{"formula": "Cu2MgSnSe4", "sg": "I-4", "case": "wavelength: 230", "xc": "HSE06 hybrid DFT", "refractive index at 230 nm on HSE06's bands": 2.61, "birefringence at 230 nm on HSE06's bands": 0.118}